O6 Pb3 Sn1 (space group R3)
functional: SevenNet-0 (machine-learned potential)
bulk elastic modulus: 32 GPa

MgScNO (space group P4/mmm), at 12 GPa
functional: PBEsol on HSE06 bands+SOC
remark: doubtful: the result may have an error that comes from the set-up or the analysis
one-third of the trace of the electron mobility tensor at 300 K: 832.4 cm²/Vs
mobility of electrons within the basal plane at T = 300 K: 1212 cm²/Vs
μ$_{e}$ along c at 300 K: 73.49 cm²/Vs
p-type carrier mobility at 300 K (orientational average): 437.5 cm²/Vs
hole mobility in the ab plane at 300 K: 631.5 cm²/Vs
μ$_{h}$ along c at 300 K: 49.60 cm²/Vs

C3 Si2 Ti1 (space group P6$_{3}$mc), uniaxial strain ∥ [0001]: +3%
functional: HSE06 hybrid DFT
calculated min. direct gap: 2.183 eV

YCuIn (space group C2/m)
functional: DFT-LDA
remark: doubtful: it includes the strain energy of another functional's geometry
ΔH$_{f}$: -0.42 eV per atom